1. LaNiO3 (lanthanum nickel oxide) (Imma, orthorhombic): PBEsol average DOS within approximately ±0.2 eV of the Fermi level 0.370 states/eV per atom, ΔE (vs. R-3c phase) 0.31 meV per atom
2. SbAl2B2As5 (R3m, rhombohedral): PBEsol average DOS within approximately ±0.2 eV of the Fermi level 0.409 states/eV per atom
3. HfPd8 (I4/mmm), +3% uniaxial strain along [001]: r2SCAN average DOS within approximately ±0.2 eV of the Fermi level 0.908 states/eV per atom, E_strained − E_unstrained 4.001 meV per atom, longitudinal stress in uniaxial tension (+) or compression (−) 2.680 GPa
4. ordered Hf0.5Zr0.25Ti0.25N (C2/m, monoclinic), under biaxial strain of +1.5% in the (100) plane: PBEsol average DOS within approximately ±0.2 eV of the Fermi level 0.366 states/eV per atom, E_strained − E_unstrained 7.119 meV per atom, mean in-plane stress σ_∥ (positive = tensile) 7.035 GPa
5. delta-AuSn, under biaxial strain of +2% in the (0001) plane: HSE06 average DOS within approximately ±0.2 eV of the Fermi level 0.292 states/eV per atom, average Fermi velocity 13.15 10⁵ m/s, E_strained − E_unstrained 8.718 meV per atom, mean in-plane stress σ_∥ (positive = tensile) 2.978 GPa
6. Ti2WAl2 intermetallic (C2/m, monoclinic), under biaxial strain of +1.2% in the (001) plane: rMS-RPBEl average DOS within approximately ±0.2 eV of the Fermi level 0.730 states/eV per atom
7. V2Sn intermetallic (I4/mmm, tetragonal), under biaxial strain of +4.5% in the (001) plane: TPSS average DOS within approximately ±0.2 eV of the Fermi level 0.595 states/eV per atom, average Fermi velocity 3.009 10⁵ m/s
8. PtRuNi2Al4 intermetallic (Amm2, orthorhombic): r2SCAN average DOS within approximately ±0.2 eV of the Fermi level 0.421 states/eV per atom
9. TiZnAl intermetallic (P6_3/mmc, hexagonal), +1% [1-100] uniaxial strain: LDA (remark: doubtful) average DOS within approximately ±0.2 eV of the Fermi level 0.505 states/eV per atom
10. B2 TaMo, using the MoW cell parameters: PBEsol+SOC average DOS within approximately ±0.2 eV of the Fermi level 0.504 states/eV per atom
11. PdNi3Au3In3 intermetallic (P3m1, trigonal), under biaxial strain of -2.4% in the (0001) plane: PBEsol average DOS within approximately ±0.2 eV of the Fermi level 0.498 states/eV per atom, E_strained − E_unstrained 15.23 meV per atom, mean in-plane stress σ_∥ (positive = tensile) -6.058 GPa
12. Zr2Si2CGe3 (Cmm2, orthorhombic): PBEsol average DOS within approximately ±0.2 eV of the Fermi level 0.427 states/eV per atom